Calculated properties

Within r²SCAN+rVV10, Ag(C4H4N2)(NO2) (space group C2/c, monoclinic) is found to have a distance between the nearest carbon and hydrogen atoms of 1.08 Å, a distance between the nearest oxygen and nitrogen atoms of 1.25 Å, a distance between the nearest carbon and nitrogen atoms of 1.33 Å and a distance between the nearest silver and nitrogen atoms of 2.26 Å.
intermetallic Cr4Ni15Ga (space group P4/mmm, tetragonal) was studied in DFT-r2SCAN, where its minimum Ni–Ni interatomic distance equals 2.48 Å, its distance between the nearest chromium and nickel atoms equals 2.49 Å and its distance between the nearest nickel and gallium atoms equals 2.49 Å.
Within DFT-r2SCAN, strontium calcium magnesium oxide (SrCaMg30O32) (space group P4/mmm, tetragonal) is found to have a distance between the nearest magnesium and oxygen atoms of 1.96 Å, a distance between the nearest calcium and oxygen atoms of 2.22 Å and a distance between the nearest strontium and oxygen atoms of 2.30 Å.
indium gallium iridium oxide (In12Ga4Ir2O15) (space group Pnn2, orthorhombic) was studied in DFT-r2SCAN, where its distance between the nearest gallium and oxygen atoms equals 1.80 Å, its distance between the nearest indium and oxygen atoms equals 2.08 Å and its distance between the nearest indium and iridium atoms equals 2.60 Å.
lithium copper bromide (LiCuBr2) (space group I-42d, tetragonal) was studied in DFT-r2SCAN, where its distance between the nearest copper and bromine atoms equals 2.46 Å and its distance between the nearest lithium and bromine atoms equals 2.52 Å.
Within DFT-r2SCAN, CaScPd2Ga2 (space group P-3m1) is found to have a distance between the nearest palladium and gallium atoms of 2.54 Å, a distance between the nearest scandium and palladium atoms of 2.89 Å and a distance between the nearest calcium and gallium atoms of 3.26 Å.
TlAg2MoBr8 (space group P-1) was studied in r²SCAN+U+rVV10, where its distance between the nearest molybdenum and bromine atoms equals 2.62 Å, its distance between the nearest thallium and bromine atoms equals 2.68 Å and its distance between the nearest silver and bromine atoms equals 2.83 Å.
Within DFT-r2SCAN, Sc2Zn7 (space group Cmcm) is found to have a minimum Zn–Zn interatomic distance of 2.49 Å and a distance between the nearest scandium and zinc atoms of 2.93 Å.